Within HSE06-D3(BJ)//r2SCAN+rVV10, the etch step *Sn + *OH + HF(g) + HF(g) → *Sn-F + HF(g) + H2O(g) (HF turning OH into H2O, with a second HF as the proton's relay) on hydroxylated rutile SnO2(110), with 4.7 terminal OH and 4.7 bridging OH per nm² (1.29 nm² cell) (remark: not checked against measurements; sensitive to the slab's thickness) is found to have a co-adsorption energy of both molecules before reaction (negative if bound) of -1.17 eV, a reaction energy (from the separated reactants to the separated products) of -0.17 eV, a reaction energy (from the separated reactants to the adsorbed products, before desorption) of -1.37 eV and a desorption energy of both gaseous products of 1.19 eV.

a free-standing (100) film of 6 cation layers cut from rutile (P42/mnm) TiO2 (2×2 cell, with 1 × (O replaced by 2 Cl) on each face per 54 Å² cell) was studied in r2SCAN+rVV10 (remark: not checked against measurements), where its surface energy (mean of both faces, relative to the crystal and free HCl and H2O at 0 K) equals 0.90 J/m², its energy change from the bare film (per O replaced by 2 Cl, taking up HCl and giving off H2O, negative if favorable) equals -0.883 eV, its magnitude of the difference between its faces' vacuum levels equals 0.01 eV and its change in ionisation energy from the bare film (from the bulk band edge, mean of both faces) equals 0.37 eV.

a free-standing HfO2 slab (parent phase: monoclinic P21/c, orientation: (011), cation layers: 8) (H2O adsorbed on both faces, 5 per 37 Å² on each) was studied in r2SCAN+rVV10 (remark: not checked against measurements; some molecules are loosely bound and turn easily; sensitive to the arrangement of H; the k-mesh can miss a band edge), where its electron affinity (from the bulk band edge, mean of both faces) equals 1.23 eV.

A Hf-for-Nb substitution (HfNb) in trigonal LiNbO3 was studied in DD-RSH-CAM (remark: spin-orbit coupling matters here, and is left out; less sure for a partly filled d or f shell; this method missed its lab check), where its transition level above valence band (+3/+1) equals 1.97 eV, its transition level below conduction band (+3/+1) equals 4.22 eV, its transition level above valence band (+1/-1) equals 1.99 eV and its transition level below conduction band (+1/-1) equals 4.21 eV.

Within PBE0-D3(BJ)/SMD//B3LYP-D4 with 12 explicit outer waters, [Ga(H2O)6]3+ + C4H13N3 = [Ga(C4H13N3)(H2O)3]3+ + 3 H2O (aqueous) (ligand, in any protonation state: diethylenetriamine) (remark: the same calculation in ωB97M-V/SMD missed its lab check; the method's mean absolute error on like measurements is 3.3 log units) is found to have a log10 of the binding constant at 25 °C of 18.0.

A Nb-for-Be substitution (NbBe) in wurtzite BeO was studied in DFT-HSE06 (remark: less sure for a partly filled d or f shell; the host's gap may be too narrow), where its transition level above valence band (0/-1) equals 7.35 eV, its transition level below conduction band (0/-1) equals 2.21 eV, its transition level above valence band (-3/-4) equals 9.06 eV and its transition level below conduction band (-3/-4) equals 0.51 eV.

An O atom (bonded to 1 In and 2 Ga at 1.82 to 2.21 Å) in amorphous In-Ga-Zn-O (In:Ga:Zn = 1:2:1) (undefected host, quenched structure no. 6) was studied in HSE06 on r2SCAN geometries (remark: such values missed their lab check; a learned potential made the glass), where its quadrupole coupling C_Q of ¹⁷O equals 5.34 MHz.

A Ni-for-Mg substitution (NiMg) in ordered Mg0.125Zn0.875Se (F-43m) (atomically ordered alloy) was studied in r2SCAN with HSE06 band edges (remark: this method missed its lab check), where its highest stable charge equals 1 e and its lowest stable charge equals -1 e.